DFT results

Within r2SCAN+rVV10, the etch step *Hf + *OH + HCl(g) + H2O(g) → *Hf-Cl + H2O(g) + H2O(g) (HCl turning OH into H2O, with H2O as the proton's relay) on hydroxylated monoclinic HfO2(-111), with 2.3 terminal OH and 2.3 bridging OH per nm² (1.31 nm² cell) (remark: not checked against measurements; no saddle was found; the barrier from the intact adsorbed state is unknown) is found to have a ΔE‡ relative to the initial state of 0.00 eV.